DFT results

formula, symmetry, case, theory, remark, result
ordered Mg0.25Zn0.75O, "P3m1, #156", "gold replacing magnesium, 1 in 4", PBE, -, net spin magnetization integrated over the cell 0.997 μB; maximum local spin moment 0.360 μB
Sr2CrO4Cl, Pbcm, "Se substituting for Cl, 1 in 4", PBEsol, -, net spin magnetization integrated over the cell 3 μB; maximum local spin moment 0.574 μB
wurtzite CdO, P63mc, "neutral Cd vacancy, under -1% of biaxial strain in the (0001) plane, 36-atom cell", PBEsol, "doubtful: the moment doesn't fit the electron count, so bands are partly filled on this k-mesh", net spin magnetization integrated over the cell 1.832 μB; maximum local spin moment 0.238 μB
InSc3O6, R3, "Hg substituting for In, 1 in 4", PBEsol, -, net spin magnetization integrated over the cell 1 μB; maximum local spin moment 0.144 μB
Ba2ZrTiO6, Fm-3m, "N substituting for O, 16.7% N", PBE, -, net spin magnetization integrated over the cell 1 μB; maximum local spin moment 0.514 μB
tetragonal cesium hydrogen fluoride, -, "neutral copper interstitial defect, 32-atom cell", PBE, -, net spin magnetization integrated over the cell 1 μB; maximum local spin moment 0.519 μB
Bi3SbTe6, -, "neutral bismuth-site vacancy (site 1 of 3) in a sheet, 20-atom cell", PBE, doubtful, net spin magnetization integrated over the cell 0.333 μB; maximum local spin moment 0.068 μB
ordered Ge0.5Si2.5N4, "Pm, #6", "neutral nitrogen-site vacancy (site 7 of 8), 28-atom cell", LDA, doubtful, net spin magnetization integrated over the cell 0.458 μB; maximum local spin moment 0.178 μB
α-anhydrous magnesium sulfate, -, "neutral magnesium-on-sulfur antisite, 36-atom cell", r2SCAN, "doubtful: the run may have ended in a false, metastable or unconverged electronic or spin state", net spin magnetization integrated over the cell 4 μB
ordered ZnS0.75Se0.25, "P3m1, #156", "neutral zinc-site vacancy (site 4 of 4), 32-atom cell", LDA, "doubtful: the moment doesn't fit the electron count, so bands are partly filled on this k-mesh", net spin magnetization integrated over the cell 0.553 μB; maximum local spin moment 0.078 μB
ordered Ge0.5Sn0.5O2, "Cmmm, #65", "vanadium replacing germanium, 1 in 4", LDA, -, net spin magnetization integrated over the cell 1 μB; maximum local spin moment 1.111 μB
ordered Sn0.75Ge0.25O2, "Pmmm, #47", "neutral fluorine interstitial defect, 24-atom cell", r²SCAN+rVV10, -, net spin magnetization integrated over the cell 1 μB; maximum local spin moment 0.645 μB
tungsten sulfide selenide (WSeS), "P-6m2, #187", "neutral selenium-on-tungsten antisite (next to 6 Se), 24-atom cell", PBE+D3(BJ), doubtful, net spin magnetization integrated over the cell 0.001 μB; maximum local spin moment 0.000 μB
GeSi15, P3m1, "P substituting for Si (site 1 of 15), 1 in 45", PBEsol, doubtful, net spin magnetization integrated over the cell 0.321 μB; maximum local spin moment 0.017 μB
tetragonal lead(II) titanate, -, "indium replacing lead, 16.7% In", PBE, -, net spin magnetization integrated over the cell 1 μB
2H-aluminium nitride, -, "neutral nitrogen self-interstitial, 48-atom cell", PBEsol, -, net spin magnetization integrated over the cell 1 μB; maximum local spin moment 0.259 μB